compound; symmetry; system; functional; remark; result
MgMoN2; P63/mmc; Ga substituting for Mg, 1 in 8; r²SCAN; -; "cell length a 2.909 Å; unit cell dimension c 10.57 Å; average nearest-neighbor distance at the 6-coordinate dopant site 2.123 Å; atomic volume change ΔΩ/Ω0 0.432 %"
Ti2RhPtGa2; P-6m2; -; r²SCAN; -; "cell length a 4.389 Å; unit cell dimension c 5.344 Å"
ScCoGa3; Pm-3m; Si substituting for Ga (14-fold site), 1 in 18; r²SCAN; -; "cell length a 6.063 Å; average nearest-neighbor distance at the 14-coordinate dopant site 2.985 Å; atomic volume change ΔΩ/Ω0 -0.534 %"
GeBi4Te7; P-3m1, no. 164; Ca-on-Bi substitution (site 2 of 2), 1 in 12; r2SCAN+rVV10; -; "cell length a 4.355 Å; unit cell dimension c 24.16 Å; average nearest-neighbor distance at the 6-coordinate dopant site 3.155 Å; atomic volume change ΔΩ/Ω0 -0.738 %"
InGaAlN3; Cc; Cd substituting for In, 1 in 6; r²SCAN; -; "cell length a 9.850 Å; b-axis lattice constant 5.668 Å; unit cell dimension c 5.277 Å; average nearest-neighbor distance at the 4-coordinate dopant site 2.249 Å; atomic volume change ΔΩ/Ω0 0.318 %"
Ni2AgAl3; P4/mmm; -; r²SCAN; -; "cell length a 2.872 Å; unit cell dimension c 9.597 Å"
Ti6AuGa5; Immm; W substituting for Ti (next to 2 Au, 6 Ga and 4 Ti), 1 in 18; r²SCAN; -; "cell length a 3.965 Å; b-axis lattice constant 7.971 Å; unit cell dimension c 11.83 Å; average nearest-neighbor distance at the 12-coordinate dopant site 2.796 Å; atomic volume change ΔΩ/Ω0 -0.338 %"
InGa3As3Sb; P3m1, no. 156; Ge-on-Ga substitution (next to 1 As and 3 Sb), 1 in 12; r²SCAN; -; "cell length a 4.175 Å; unit cell dimension c 13.72 Å; average nearest-neighbor distance at the 4-coordinate dopant site 2.605 Å; atomic volume change ΔΩ/Ω0 0.575 %"
K2H2MnOF5; P2_1/m, no. 11; N-on-O substitution, 1 in 4; HSE06; not the ground state; "cell length a 6.043 Å; b-axis lattice constant 8.157 Å; unit cell dimension c 6.444 Å; average nearest-neighbor distance at the 2-coordinate dopant site 1.029 Å; atomic volume change ΔΩ/Ω0 0.391 %"
FeCo8Ni; Pm, no. 6; Al-on-Fe substitution, 1 in 4; GGA-PBEsol; -; "cell length a 2.460 Å; b-axis lattice constant 3.985 Å; unit cell dimension c 10.75 Å; average nearest-neighbor distance at the 12-coordinate dopant site 2.488 Å; atomic volume change ΔΩ/Ω0 0.356 %"
Ga7Te10; R32, no. 155; Pd-on-Te substitution (site 5 of 5), 1 in 20; HSE06; -; "cell length a 14.47 Å; unit cell dimension c 17.83 Å; average nearest-neighbor distance at the 3-coordinate dopant site 2.454 Å; atomic volume change ΔΩ/Ω0 -2.935 %"
SnHg3S4; I-42m, no. 121; In-on-Sn substitution, 1 in 4; r²SCAN; -; "cell length a 6.041 Å; unit cell dimension c 12.08 Å; average nearest-neighbor distance at the 4-coordinate dopant site 2.545 Å; atomic volume change ΔΩ/Ω0 -0.835 %"
V2W3C2N3; P3m1, no. 156; O-on-N substitution (next to 6 W), 1 in 12; r²SCAN; -; "cell length a 2.850 Å; unit cell dimension c 13.81 Å; average nearest-neighbor distance at the 6-coordinate dopant site 2.220 Å; atomic volume change ΔΩ/Ω0 0.280 %"
Hf4Nb2Al3C3; C2/c, no. 15; In-on-Al substitution (site 2 of 2), 1 in 6; r²SCAN; -; "cell length a 9.655 Å; b-axis lattice constant 5.575 Å; unit cell dimension c 14.60 Å; average nearest-neighbor distance at the 12-coordinate dopant site 3.116 Å; atomic volume change ΔΩ/Ω0 1.215 %"
CrIr2; P-62m, no. 189; -; r²SCAN; -; "cell length a 7.161 Å; unit cell dimension c 2.697 Å"
TiMo3C2N2; P3m1, no. 156; P-on-C substitution (next to 3 Mo and 3 Ti), 1 in 8; r²SCAN; -; "cell length a 2.923 Å; unit cell dimension c 11.35 Å; average nearest-neighbor distance at the 6-coordinate dopant site 2.345 Å; atomic volume change ΔΩ/Ω0 3.037 %"